Calculated properties

compound	symmetry	theory	distance to the next valence band [eV]
triclinic C5H11O6P	P-1	r²SCAN+rVV10	0.08
C10H9Cl2NO3	P-1	r²SCAN+rVV10	0.00
tetragonal Sr4Sn3O10	I4/mmm	r2SCAN	0.00
monoclinic Ga3AsTeSe2	Cm	r²SCAN+rVV10	0.44
monoclinic K2YAcTe4	P2/m	r²SCAN+rVV10	0.00
Na2LiHoCl6	R3	r²SCAN+rVV10	0.01
monoclinic CaAl4Si2O10(OH)2	Cc	r2SCAN	0.00
triclinic CdGe2O5	P-1	r2SCAN	0.08
K2MgGeTe4	I-42m	r²SCAN+rVV10	0.00
monoclinic C3H14Cl5N	Cc	r²SCAN+rVV10	0.00
Ba2PAt	R-3m	r²SCAN+rVV10	0.00
monoclinic TlCaO2Br	P21/m	r2SCAN	0.00
orthorhombic Ga4SnO7	Pmn21	r2SCAN	0.00
Fr2Na3H5	C2/m	r2SCAN	0.04
K2UAs2O9	Pmmn	r2SCAN	0.00
Bi4SnS7	Cm	r²SCAN+rVV10	0.90